Computed values

Compound; Space group; Functional; log10 of the dissolved n-type dopant concentration (atoms/cm³)
BaZnO2; P3121; py-sc-fermi, on r2SCAN's energies with HSE06's band edges; 18.0